formula & functional & remark & thermochemical threshold energy at 0 K [eV] \\
\hline
the gas-phase dissociative ionization e⁻ + B(CH2SiMe3)Cl2 → B(CH2SiMe3)Cl⁺ + Cl + 2 e⁻ & B2GP-PLYP-D3(BJ)//ωB97X-D3(BJ) & not checked against measurements & 11.18 \\